gallium nitride, lithium substituting for gallium, charge -1, spin 1/2, about C3v symmetry, nucleus: Ga with 4 N at 1.95 to 1.96 Å, 2.97 Å from the atom with the most spin by PBEsol on HSE06 geometries (remark: the isotropic part lacks core polarization) → ⁶⁹Ga isotropic hyperfine coupling -8.46 MHz, ⁶⁹Ga anisotropic hyperfine parameter b (A∥ = a + 2b) 0.35 MHz
β-gallium oxide, vacancy–nitrogen defect pair (V<sub>Ga</sub>–N<sub>O</sub>), charge +3, spin 1/2, on the Ga site with 4 O at a mean 1.84 Å and the O site with 3 Ga at a mean 1.91 Å, about Cs symmetry, nucleus: Ga with 5 O at 1.89 to 2.04 Å, 3.22 Å from the atom with the most spin by PBEsol on HSE06 geometries (remark: the isotropic part lacks core polarization) → ⁶⁹Ga isotropic hyperfine coupling 11.7 MHz, ⁶⁹Ga anisotropic hyperfine parameter b (A∥ = a + 2b) 1.83 MHz